We ran HSE06 on Mo incorporated on the Ta sublattice ($\mathrm{Mo_{Ta}}$) in calcium pyrotantalate (Ca$_2$Ta$_2$O$_7$) (C2/m) (1 in 6) and found that its a is 6.668 Å, its b is 9.776 Å, its c is 5.501 Å, its average bond length at the dopant site (4 nearest neighbors) is 1.856 Å and its change in average atomic volume is -0.562 %. When a neutral Ta monovacancy ($\mathrm{V_{Ta}}$) (4-fold site) in T2-Ta$_5$B$_2$Si (I4/mcm) (32-atom cell, from the pure elements) is calculated with SevenNet-0 (machine-learned potential), the E$_{form}$ is 1.62 eV. We ran HSE06 on the (001) facet of CrPdAs (Pnma) (3.8 Å film) and found that its calculated bandgap energy is 0.00 eV. We ran rMS-RPBEl on Cs$_2$KCr$_3$Te$_6$ (C2/m) and found that its formation energy is -0.62 eV atom⁻¹. We ran HSE06 on Al incorporated on the Zn sublattice ($\mathrm{Al_{Zn}}$) (6-fold site) in SrZn$_2$ (P6$_3$/mmc) (1 in 24) and found that its electronic DOS in a window of about ±0.4 eV centered on the Fermi energy is 0.428 states/eV per atom. When Mg$_3$ScAlSiO$_8$ (Cm) is calculated with LDA (remark: doubtful: it includes the strain energy of another functional's geometry), the mixing enthalpy with respect to Cm Mg$_3$Sc$_2$SiO$_8$ and Cm Mg$_3$Al$_2$SiO$_8$ is 23.53 meV per atom. When the (001) surface of LiCaAs (P4/nmm) (13.7 Å film) is calculated with HISS, the calculated bandgap energy is 1.69 eV. When a neutral C monovacancy ($\mathrm{V_{C}}$) (site 1 of 3) in Ge$_8$Si$_5$C$_3$ (Cm) (48-atom cell, from the pure elements) is calculated with PBEsol, the E$_{form}$ is -0.84 eV.